compound & space group & system & method & remark & result & experimental value \\
\hline
VSnSe₄ & - & two-dimensional (2D) nanosheet, uniaxial strain of -1% in the sheet plane, transverse to the shortest primitive vector & DFT-PBE & doubtful & spin polarisation near the Fermi level 52.34 %; largest spin moment on one atom 0.858 μB & - \\
PtSSe & - & two-dimensional (2D) nanosheet, biaxially strained in plane by +1% & DFT (LDA) & - & energy relative to the unstrained cell 2.218 meV/atom; mean in-plane stress, positive in tension 1.029 N/m & - \\
rhombohedral Cd₃Sc₂O₆ & R3m & - & SevenNet-0 (machine-learned potential) & - & bulk modulus 120 GPa & - \\
ZrSnHf2Si4O16 & Immm & -3.6% biaxial strain in the (001) plane & DFT-PBE & - & energy relative to the unstrained cell 37.47 meV/atom; mean in-plane stress, positive in tension -16.77 GPa & - \\
hexagonal MnSe & P6₃/mmc & - & DFT-PBEsol & - & shear modulus (Hill average) 34.17 GPa; Young's modulus (Hill average) 84.71 GPa; largest spin moment on one atom 3.731 μB; Poisson's ratio (Hill average) 0.239; longitudinal speed of sound in a polycrystal 3.982 km/s; transverse speed of sound in a polycrystal 2.330 km/s & - \\
ZnSn4SeTe4 & I4mm & - & PET-MAD-S 1.6 (machine-learned potential) & without LO-TO splitting & highest zone-center phonon frequency 145 cm-1 & - \\
wurtzite CdTe & P6₃mc & - & DFT-PBE & - & hole mass (harmonic mean over directions) 0.152 m_e; shear modulus (Hill average) 13.69 GPa; Young's modulus (Hill average) 36.55 GPa; elastic constant C11 56.15 GPa; elastic constant C12 29.70 GPa & CdTe (F-43m): shear modulus 13.9 GPa (polycrystal), Young's modulus 36.5 GPa (polycrystal, 298 K, hot-pressed); CdTe (zincblende, F-43m): hole mass 0.63 m_e (300 K) \\
ScInN2 & P4/mmm & - & DFT-r2SCAN & - & energy relative to the Amm2 order 14.80 meV/atom & - \\
tetragonal K₂CdHgCl₆ & P4/mmm & - & SevenNet-l3i5 (machine-learned potential) & - & formation energy -1.30 eV/atom & - \\
KBiS2 & R-3m & - & DFT (LDA) & - & elastic constant C33 73.03 GPa; elastic constant C44 34.68 GPa; Poisson's ratio (Hill average) 0.266; longitudinal speed of sound in a polycrystal 4.135 km/s; transverse speed of sound in a polycrystal 2.334 km/s; elastic Debye temperature 261.4 K & - \\
InAl5P2As4 & Pmm2 & - & DFT-PBEsol & - & volume 22.9 Å³/atom & - \\
orthorhombic YAlO₃ & Imma & +0.75% [001] uniaxial strain & AM05 & - & computed band gap 4.32 eV & - \\